Simulation summary

crystal & symmetry & system & theory & remark & result & measured \\
\hline
AgInSb2 & C2/m & - & PBE & - & D_calc 7.524 g cm⁻³; avg. NN distance rNN 3.032 Å; unit-cell parameter a 12.53 Å; unit-cell edge length b 3.255 Å; cell length c 5.642 Å; interaxial angle β in the conventional cell 116.6 ° & - \\
alpha-Zn3P2 & P42/nmc & +2% biaxial strain in the (100) plane & PBEsol & - & cell length c 11.44 Å; D_calc 4.659 g cm⁻³; avg. NN distance rNN 2.354 Å; min. Zn–1NN distance 2.311 Å; maximum first-shell bond length around zinc 2.602 Å; strain perpendicular to the (100) plane -1.182 % & unstrained Zn3P2 (tetragonal, P42/nmc): a = 8.113, c = 11.473 Å, density = 4.55 g/cm³ (286 K) \\
Ba2TiPbO6 & Amm2 & uniaxial strain ε = -1.5% along [100] & PBEsol & - & maximum first-shell bond length around titanium 1.899 Å; average transverse strain 0.597 % & - \\
InSbSe2Te & R3m & (0001) biaxial strain, ε = +1% & MACE-MPA-0+D3(BJ) (machine-learned potential) & without LO-TO splitting & highest phonon wavenumber at q = 0 (without LO–TO splitting) 190 cm⁻¹ & - \\
MnFeCo2 & P2/m & uniaxial strain ε = +3% along [100] & PBE & - & magnetization M 2.2 μ_B/atom & - \\
orthorhombic ruthenium diboride & - & - & revPBE & - & density of states within about 0.2 eV of the Fermi energy 0.209 states/eV per atom & - \\
Cs2CuF6 & Fm-3m & -4.5% biaxial strain parallel to (001), zero out-of-plane strain & PET-OMat-S (machine-learned potential) & - & energy relative to the unstrained structure 9.140 meV atom⁻¹; average in-plane normal stress (+ tensile, − compressive) -1.835 GPa & - \\
InGaAl2P4 & Cm & -4.5% biaxial strain parallel to (001), zero out-of-plane strain & PET-OMat-S (machine-learned potential) & - & energy relative to the unstrained structure 53.45 meV atom⁻¹; average in-plane normal stress (+ tensile, − compressive) -9.424 GPa & - \\
Pr2CoTiO6 & Fm-3m & - & PET-OMat-S (machine-learned potential) & - & G_VRH 75.59 GPa; Hill-averaged Young's modulus 196.0 GPa; elastic stiffness coefficient c11 277.1 GPa; elastic stiffness coefficient c12 102.3 GPa; elastic stiffness coefficient c44 68.60 GPa & - \\
ordered Si3.5Ge1.5C2 & Imm2 & - & MACE-MPA-0 (machine-learned potential) & - & formation energy 0.2 eV/atom & - \\
ordered Sc0.8Al0.2N & R-3m & uniaxial strain ε = -1.2% along [0001] & PBEsol & - & unit-cell parameter a 3.120 Å; cell length c 37.50 Å; D_calc 4.362 g cm⁻³; avg. NN distance rNN 2.183 Å; min. N–1NN distance 2.115 Å; maximum first-shell bond length around nitrogen 2.215 Å & - \\
ordered Si0.375Ge0.625 & Cm & - & PET-OMAD-S (machine-learned potential) & - & formation energy 0.0 eV/atom & - \\